DFT results

Li2CrO2F (P-3m1), Co substituting for Li, 1 in 8 by LDA+U (remark: not the ground state) -> total spin magnetic moment of the cell 14 μ_B, maximum local spin moment 2.891 μ_B
Cu4Mg2Ca (I4/mmm), (1 0 0)-oriented surface, 13.1 Å film by r2SCAN+rVV10 -> computed electronic band gap 0.0 eV
IrZr6TeSe (P-62c) by PBEsol -> ΔHf -0.8 eV/atom
UCs2I5Br (I4mm) by HSE06 -> computed electronic band gap 2.6 eV
Ga6NiCo7Hf2 (Fmm2) by PBEsol -> mean atomic volume 12 Å³/atom
Ni3Co2Si10 (I4/mmm) by PBEsol+DMFT -> largest screened d-shell local moment in the paramagnetic phase 0.038 μ_B, maximum equal-time d-shell moment 1.280 μ_B
Ir6CrV (P-6m2) by r2SCAN -> density of states within about 0.4 eV of the Fermi energy 0.621 states/eV per atom
Pd5Zn6 (C2/m), (110) surface, 10.5 Å film by HISS (remark: doubtful: it includes the strain energy of another functional's geometry) -> surface formation energy 1.2 J m-2
CaBaS2 (P63/mmc) by r2SCAN+rVV10+SOC -> mean atomic volume 27 Å³/atom
Ca2Nb2O7 (Fd-3m) by r2SCAN -> computed largest eigenvalue gap in the neighborhood of the Fermi level 1.977 eV, computed energy gap between occupied and unoccupied states 1.977 eV [experiment: Ca2Nb2O7 (phase not stated): band gap 4.3 eV (powder)]
RuBa2NaO6 (Fm-3m), (1 1 0)-oriented surface, 8.7 Å film by HSE06 -> maximum local spin moment 0.638 μ_B
AgCuSc2O4 (P2/m) by LDA (remark: doubtful: it includes the strain energy of another functional's geometry) -> excess enthalpy over a mechanical mixture of R-3m ScCuO2 and R-3m ScAgO2 16.93 meV/atom
BaMo3Se3 (P63/m), (10-10) surface, 7.7 Å film by r2SCAN+D3(BJ)-ATM -> computed electronic band gap 0.0 eV
Ga6Al4AsN3P6 (C2) by PET-OMAD-S (machine-learned potential) -> longitudinal wave velocity of the polycrystalline aggregate 6.517 km s⁻¹, transverse acoustic velocity vT in polycrystalline form 3.637 km s⁻¹, Debye temperature (elastic) 467.8 K
Ti7NbMo2Ni2 (I4mm) by r2SCAN -> density of states within about 0.4 eV of the Fermi energy 1.243 states/eV per atom, excess enthalpy over a mechanical mixture of P4/mmm Ti4MoNi and P4/mmm Nb4MoNi 6.054 meV/atom
Ba2YMoO6 (Fm-3m), La substituting for Y, 1 in 4 by r2SCAN -> a 8.454 Å, average distance from the dopant site to its 6 nearest neighbors 2.313 Å, lattice volume change on a per-atom basis 2.239 %